aqueous conversion of [Nb(O2)2(OH)(H2O)3] (distorted dodecahedral, singlet, ligand bound by 4 O) to [Nb(HO2)(O2)(OH)2(H2O)2] (pentagonal bipyramidal, singlet, ligand bound by 3 O, protonated at O), balanced by liquid water; ligand, in any protonation state: peroxide; ωB97M-V/SMD//B3LYP-D4 with no outer waters (remark: not checked against measurements); standard Gibbs energy change (ΔG°, 25 °C): 19.7 kJ/mol
aqueous conversion of [Ti(C5H7NO4)(OH)2(H2O)] (distorted octahedral, singlet, ligand bound by 1 amine N and 2 carboxyl O) to [TiO(C5H8NO4)(OH)(H2O)2] (trigonal bipyramidal, singlet, ligand bound by 1 carboxyl O, protonated at amine N), balanced by liquid water; ligand, in any protonation state: L-glutamate; PBE0-D3(BJ)/SMD//B3LYP-D4 with no outer waters (remark: not checked against measurements); standard Gibbs energy change (ΔG°, 25 °C): 20.4 kJ/mol
aqueous conversion of [MoO3(C2H4NO2)(H2O)]⁻ (distorted octahedral, singlet, ligand bound by 1 amine N and 1 carboxyl O) to [MoO3(C2H4NO2)]⁻ (trigonal bipyramidal, singlet, ligand bound by 1 amine N and 1 carboxyl O), balanced by liquid water; ligand, in any protonation state: glycinate; ωB97M-V/SMD//B3LYP-D4 with no outer waters (remark: not checked against measurements); standard Gibbs energy change (ΔG°, 25 °C): -6.3 kJ/mol
aqueous conversion of [Ni(C4H5NO4)(H2O)3] (octahedral, triplet, ligand bound by 1 amine N and 2 carboxyl O) to [Ni(C4H5NO4)(H2O)4] (octahedral, triplet, ligand bound by 1 amine N and 1 carboxyl O), balanced by liquid water; ligand, in any protonation state: iminodiacetate; LC-ωPBE-D3(BJ)/SMD//B3LYP-D4 with no outer waters (remark: not checked against measurements); standard Gibbs energy change (ΔG°, 25 °C): 39.1 kJ/mol
aqueous conversion of [RuF4(OH)2]²⁻ (octahedral, triplet) to [RuF4(OH)2]²⁻ (octahedral, singlet); r²SCAN-D4/SMD//B3LYP-D4 with no outer waters (remark: not checked against measurements); standard Gibbs energy change (ΔG°, 25 °C): 86.0 kJ/mol
aqueous conversion of [Zr(NO3)(OH)(H2O)5]²⁺ (dodecahedral, singlet, ligand bound by 2 O) to [Zr(NO3)(OH)(H2O)6]²⁺ (square antiprismatic, singlet, ligand bound by 1 O), balanced by liquid water; ligand, in any protonation state: nitrate; ωB97M-V/SMD//B3LYP-D4 with 12 explicit outer waters and a learned potential's vibrations (remark: not checked against measurements; unsure by about 10 kJ/mol); standard Gibbs energy change (ΔG°, 25 °C): 15.0 kJ/mol
aqueous conversion of [Ce(SO4)2(H2O)5] (distorted capped square antiprismatic, singlet, ligand bound by 4 sulfuryl O) to [Ce(SO4)2(H2O)4] (dodecahedral, singlet, ligand bound by 4 sulfuryl O), balanced by liquid water; ligand, in any protonation state: sulfate; ωB97M-V/SMD//B3LYP-D4 with no outer waters (remark: not checked against measurements); standard Gibbs energy change (ΔG°, 25 °C): 8.3 kJ/mol
aqueous conversion of [In(C6H12NO4)(H2O)3]²⁺ (capped octahedral, singlet, ligand bound by 2 alcohol OH, 1 amine N and 1 carboxyl O, protonated at coordinated alcohol O ×2) to [In(C6H12NO4)(H2O)2]²⁺ (octahedral, singlet, ligand bound by 2 alcohol OH, 1 amine N and 1 carboxyl O, protonated at coordinated alcohol O ×2), balanced by liquid water; ligand, in any protonation state: bicinate; r²SCAN-D4/SMD//B3LYP-D4 with no outer waters (remark: not checked against measurements); standard Gibbs energy change (ΔG°, 25 °C): 18.1 kJ/mol